La on Zr's site next to N on O's site in HfZrO4 (Pc) (an ordered alloy) was studied in HSE06, where its total magnetization for charge state q = +2 equals 0 μB, its total magnetization for charge state q = +1 equals 1 μB, its total magnetization for charge state q = 0 equals 0 μB and its total magnetization for charge state q = -2 equals 0 μB. Within r2SCAN, tetragonal BaNi₂As₂ (103) (terminated by Ni over As) is found to have an out-of-plane displacement of outer nickel atoms (positive away from the slab centre) of -0.54 Å.